Calculated properties

[r²SCAN+SOC] LaAg2Al2 (Cmme), gold at the silver position (4-fold site), site fraction 1/12 (remark: doubtful: it includes the strain energy of another functional's geometry): ΔE_sub = -1.1 eV
[vdW-DF2] Sc2RhGa3 (P63/mmc) (remark: doubtful: the average over energy may be far from the value at the Fermi level itself, and can even change the other way): density of electronic states g(E) within roughly 0.4 eV on either side of the Fermi level = 0.705 states/eV per atom
[DFT-PBEsol] CrNi5 (P4/mmm), (101) surface, 9.5 Å film (remark: doubtful: the cells may be in different spin or electronic states, so their differences needn't come from the stated change): surface energy σ = 2.9 J/m2
[DFT-HSE06] Co2PtAl3, (110)-oriented slab, approximately 8 Å thick, indexed in the ordered unit cell, with Ga on the outermost Al sites: net magnetization = 0.4 μB/atom
[DD-r²SCANH] Al5P4As (Cm), neutral phosphorus vacancy (site 3 of 4), supercell of 50 atoms: calculated largest gap near E_F = 1.331 eV, total spin magnetic moment of the cell = 1 μ_B, highest spin magnetic moment among all atomic sites = 0.128 μ_B
[vdW-DF3-opt2] (010) silicon carbide surface (Amm2), thickness t = 12.6 Å: calculated band gap E_g = 0.0 eV; vs experimental value: bulk SiC (α (hexagonal), P63mc): band gap = 3.0 eV
[OFR2] Ga3BN2As2 (Cm): density of electronic states g(E) within roughly 0.4 eV on either side of the Fermi level = 0.060 states/eV per atom
[DFT-PBEsol] MoCu3RuNi3 (Pmm2): formation enthalpy = 0.2 eV per atom
[DFT-r2SCAN] In4GaNAs4 (I-4): unit-cell parameter a = 9.126 angstrom, unit-cell edge length c = 5.810 angstrom
[rVV10] H4CdCN2OCl2 (P-1), phosphorus at the oxygen position, site fraction 1/4: calculated largest gap near E_F = 1.262 eV, calculated ε(lowest unoccupied) − ε(highest occupied) = 0.996 eV
[AM05] Co3Cu (R-3m), (11-20) surface, 3.7 Å film: electron work function = 4.1 eV
[DFT-HSE06] PtCu3 (Pm-3m), erbium at the platinum position, site fraction 1/8: density of electronic states g(E) within roughly 0.4 eV on either side of the Fermi level = 0.247 states/eV per atom, DOS spin polarization near E_F = -0.18 %, total spin magnetic moment of the cell = 3.288 μ_B, highest spin magnetic moment among all atomic sites = 3.022 μ_B